With HSE06+D3(BJ), we obtain for orthorhombic ordered Ta3Te1.5S0.5 (Amm2, #38) (-3% strain applied along the [010] axis) an electronic density of states near the Fermi level (within about 0.2 eV) of 0.447 states/eV per atom and a uniaxial stress (tension positive) of -8.141 GPa.

Calculations on cubic LiPtSnY (F-43m, #216) with r2SCAN-L (remark: doubtful) yield an electron effective mass of 1.08 m0.